First-principles data

r2SCAN predicts that SrMgCl4 in I41/a, tetragonal has a net spin moment of 0.00 μB per atom.